{"formula": "single Hf atom on freestanding monolayer 1H-MoS2 with an O_S substitutional defect in the upper face", "xc": "r2SCAN+rVV10", "remark": "not checked against measurements; from below, a trap on the path costs more to leave; assumes that the spin changes freely", "barrier to pass through the sheet from where it lands (from above) [eV]": 2.77, "barrier to pass through the sheet from where it lands (from below) [eV]": 1.09}
{"formula": "Si2N2O", "sg": "#36", "case": "Va_Si–O_N center, charge -2, spin 1/2, about C1 symmetry, nucleus: N with 2 Si at 1.63 to 1.64 Å, 2.93 Å from the atom with the most spin", "xc": "HSE06", "net p spin on the atom (in its PAW sphere) [electrons]": 0.039}
{"formula": "amorphous InGaZnO4", "case": "Zn atom (bonded to 4 O; 3.57 Å from the defect) at interstitial H (charge -1; as H on metal; nearest metals In at 1.8 Å, In at 2.0 Å, Ga at 3.0 Å, Ga at 3.0 Å and In at 3.1 Å)", "xc": "r2SCAN", "remark": "not checked against measurements; a learned potential made the glass; usually not the lowest form at this charge; includes a lasting rearrangement of the glass; without the cell's charged background, about 0.2 eV higher per unit of positive charge; with the core hole its sign may differ", "initial-state Zn 1s binding-energy shift (relative to its element's mean in the defect-free film) [eV]": -0.41, "initial-state Zn 1s binding-energy shift (relative to the same atom without the defect) [eV]": 0.00}
{"formula": "a-HfO2/a-InGaZn4O7 interface with a nearby oxygen vacancy", "case": "2.9 Å into the amorphous InGaZn4O7 from interface 2, total charge 0, reaction: the O vacancy + H2 → 2 H on its cations", "xc": "HSE06", "remark": "one path at one site in one model; not checked against measurements", "reverse barrier [eV]": 1.53}
{"formula": "amorphous Al2O3 with 7.2 OH per nm²", "case": "reaction O-H* + MoCl5 → O-MoCl4* + HCl at a full inhibitor layer of benzenethiol (bound by PhSH + OH* → C6H5S* + H2O; 2.7 per nm²), less one molecule per cell,, 1.11 nm² cell", "xc": "r2SCAN+rVV10", "remark": "one patch of a glass that a learned potential made; the slab has a lower form", "Bader charge of the reacting O atom at the transition state [e]": -1.33, "Bader charge of the reacting H atom at the transition state [e]": 0.48, "Bader charge of the reacting Mo atom at the transition state [e]": 2.12, "Bader charge of the reacting Cl atom at the transition state [e]": -0.52}
{"formula": "In3AlAs4", "sg": "P-43m", "case": "Ge on In's site, an ordered alloy", "xc": "r2SCAN+rVV10 with HSE06 band edges + a hydrogenic model with r2SCAN's band mass", "remark": "spin-orbit coupling matters here, and is left out; this method missed its lab check", "transition level above valence band (+1/0) [eV]": 1.03, "transition level below conduction band (+1/0) [eV]": 0.00}
{"formula": "pristine Cu(111)", "case": "reaction MoCl5 → MoCl4* + Cl* at a full inhibitor layer of acetic acid (bound by AcOH → C2H3O2* + ½ H2; 6.7 per nm²), less one molecule per cell,, 1.48 nm² cell", "xc": "optB88-vdW//r2SCAN+rVV10", "remark": "not checked against measurements; the inhibitors move aside, over an unknown barrier; the top may be a constrained point on the way into the layer", "transition-state energy (relative to the separated reactants) [eV]": -1.14, "shift of the transition-state energy by the inhibitor (inhibited less uninhibited surface, each at its best site) [eV]": 1.30}
{"formula": "amorphous HfO2 with 6.7 OH per nm²", "case": "MoOF4 adsorbed, 1.19 nm² cell", "xc": "transition-state theory on optB88-vdW//r2SCAN+rVV10", "remark": "not checked against measurements; includes a rearrangement of the surface; one patch of a glass that a learned potential made; the adsorbed molecule has a nearly broken bond", "Arrhenius activation energy of molecular desorption (250 °C) [eV]": 2.12, "log10 of the rate constant of molecular desorption in s⁻¹ (150 °C)": -7.3, "log10 of the rate constant of molecular desorption in s⁻¹ (250 °C)": -2.5, "log10 of the rate constant of molecular desorption in s⁻¹ (350 °C)": 0.8, "log10 of the rate constant of molecular desorption in s⁻¹ (450 °C)": 3.1}
{"formula": "a single Mo adatom on Ru(0001) with Sn in a quarter of its top layer", "xc": "transition-state theory on PBEsol", "remark": "not checked against measurements; the added element's arrangement is assumed", "rate per path of hopping in the easiest direction (25 °C) [s⁻¹]": 1.2e-16, "rate per path of hopping in the easiest direction (100 °C) [s⁻¹]": 6.3e-11, "rate per path of hopping in the easiest direction (250 °C) [s⁻¹]": 0.00020, "rate per path of hopping in the easiest direction (400 °C) [s⁻¹]": 0.82}
{"formula": "ClF3/α-cristobalite SiO2(101) with 4.9 Si–CH3 nm⁻²", "case": "coverage 0.61 per nm², intact", "xc": "rev-vdW-DF2//r2SCAN+rVV10", "remark": "not checked against measurements; at best metastable, as a reacted form is lower in r2SCAN+rVV10", "adsorption energy (negative if bound) [eV]": -0.42}
{"formula": "gas-phase dissociative ionization e⁻ + ZnMe(iBu) → Zn(iBu)⁺ + CH3 + 2 e⁻", "xc": "B2GP-PLYP-D3(BJ)//ωB97X-D3(BJ)", "remark": "not checked against measurements", "thermochemical threshold energy at 0 K [eV]": 9.71}
{"formula": "WSi2", "sg": "#139", "case": "B hopping between interstitial positions, in the fastest direction, along [001]", "xc": "r2SCAN+rVV10 + harmonic transition-state theory on rescaled r2SCAN geometries and vibrations", "remark": "not checked against measurements; most of the impurity would be trapped at vacancies, so a measured diffusivity would be lower", "log10 of the diffusivity in m²/s (100 °C)": -34.0, "log10 of the diffusivity in m²/s (400 °C)": -21.5, "log10 of the diffusivity in m²/s (800 °C)": -15.7, "activation energy of diffusion (Arrhenius slope at 400 °C) [eV]": 2.08, "log10 of the diffusion prefactor D0 in m²/s (400 °C)": -6.0}